- monoclinic hafnium(IV) oxide in P21/c, substitutional N impurity at the O site adjacent to an O-site vacancy, charge +3, at a 3-fold site of O, C1 symmetry, atom: the defect's N, with 1 O and 3 Hf as neighbours: PBEsol at r2SCAN's lattice highest single-atom vibrational wavenumber with all other atoms frozen 650 cm⁻¹
- β-Si3N4 in P63/m, Si on N's site, charge +1, C3 symmetry, atom: the defect's Si, with 1 N and 3 Si as neighbours: HSE06 at r2SCAN's lattice highest single-atom vibrational wavenumber with all other atoms frozen 555 cm⁻¹
- diamond cubic Si in Fd-3m, interstitial F next to interstitial F, charge 0, C2h symmetry, atom: one of the defect's two F, with 2 Si as neighbours: r²SCAN (remark: further local modes may be missing) highest single-atom vibrational wavenumber with all other atoms frozen 469 cm⁻¹, Einstein wavenumber along the intermediate principal axis (all other atoms fixed) 375 cm⁻¹, lowest vibrational wavenumber from the single-atom partial Hessian (all other atoms frozen) 147 cm⁻¹
- 4H-carborundum, interstitial O atom adjacent to an interstitial O atom, 4H polytype, charge -2, Cs symmetry, atom: the defect's O nearest to Si, with 4 Si as neighbours: r²SCAN highest single-atom vibrational wavenumber with all other atoms frozen 722 cm⁻¹, Einstein wavenumber along the intermediate principal axis (all other atoms fixed) 572 cm⁻¹, lowest vibrational wavenumber from the single-atom partial Hessian (all other atoms frozen) 507 cm⁻¹
- α-quartz silicon(IV) oxide, substitutional F impurity at the O site adjacent to a Si-site vacancy, charge -3, C1 symmetry, atom: the defect's F, with 1 Si as neighbours: r²SCAN (remark: further local modes may be missing) highest single-atom vibrational wavenumber with all other atoms frozen 743 cm⁻¹, Einstein wavenumber along the intermediate principal axis (all other atoms fixed) 240 cm⁻¹, lowest vibrational wavenumber from the single-atom partial Hessian (all other atoms frozen) 215 cm⁻¹